DFT results

Formula	Symmetry	System	Method	Result
CaLa2CoO6	R-3	Zr substituting for La, 1 in 8	r²SCAN+rVV10	DOS near EF (about ±0.4 eV) 0.115 states/eV per atom; spin polarization near EF -55.14 %; total spin moment per cell 7 μB; maximum site-projected spin moment 3.026 μB
Hf3IrAu2Al3	P31m	V_Au^0 center, 27-atom supercell	r²SCAN+SOC	DOS near EF (about ±0.4 eV) 0.472 states/eV per atom